NbWSi3C5 [P3m1], Ta substituting for Nb, 1 in 4 by DFT-r2SCAN (remark: doubtful: it includes the strain energy of another functional's geometry) -> substitution energy -0.26 eV
hexagonal Ba4CuPdZn2 [P-6m2], Mg-on-Zn substitution (next to 3 Pd), substitution level 1/8 by DFT-PBEsol -> substitution energy 0.40 eV
monoclinic AlGa4P3Sb2 [Cm], Ge-on-Ga substitution (site 2 of 4), substitution level 1/12 by DFT-r2SCAN -> substitution energy 1.58 eV
monoclinic In3N7Sc3Y [Cm], Hg-on-In substitution (site 2 of 3), substitution level 1/9 by DFT-PBEsol -> substitution energy 2.90 eV
monoclinic Al6CuTi7 [P2/m], Zr-on-Ti substitution (site 2 of 4), substitution level 1/14 by DFT-r2SCAN -> substitution energy 0.13 eV
tetragonal B2W3 [P4/mbm], P-on-B substitution, substitution level 1/12 by r²SCAN+SOC (remark: doubtful: it includes the strain energy of another functional's geometry) -> substitution energy 1.66 eV
Zn7S5Te2 [P1], P substituting for S (site 3 of 5), 1 in 10 by mBEEF (remark: doubtful: it includes the strain energy of another functional's geometry) -> substitution energy 2.02 eV
hexagonal Cu2Hf [P6/mmm], Au-on-Cu substitution, substitution level 1/24 by DFT (LDA) (remark: doubtful: it includes the strain energy of another functional's geometry) -> substitution energy -0.53 eV
Sc2Se [P63/mmc], S substituting for Se, 1 in 8 by DFT-r2SCAN -> substitution energy -0.57 eV
trigonal tantalum disilicide [P3_212], Li-on-Si substitution, substitution level 1/18 by DFT-HSE06 (remark: doubtful: it includes the strain energy of another functional's geometry) -> substitution energy 1.02 eV
monoclinic LaNiS3Sc [P2_1/m], Cl-on-S substitution (4-fold site), substitution level 1/12 by DFT-HSE06 -> substitution energy 0.36 eV
stannite Cu2CdSnSe4 [I-42m], O substituting for Se, 1 in 16 by DFT-PBEsol -> substitution energy -0.47 eV
rhombohedral Ca2PtRh3 [R-3m], Co-on-Rh substitution, substitution level 1/12 by optB88-vdW (remark: doubtful: it includes the strain energy of another functional's geometry) -> substitution energy 0.69 eV
tetragonal RuZnZr2 [P4/mmm], Pt-on-Ru substitution, substitution level 1/8 by DFT-PBEsol -> substitution energy -0.49 eV
trigonal Fe3La2 [P-3m1], Mn-on-Fe substitution (6-fold site), substitution level 1/18 by DFT-r2SCAN -> substitution energy 0.36 eV
tetragonal AlCa2Zn7 [P-4m2], Ta-on-Ca substitution, substitution level 1/8 by PET-OMat-S (machine-learned potential) -> substitution energy 2.34 eV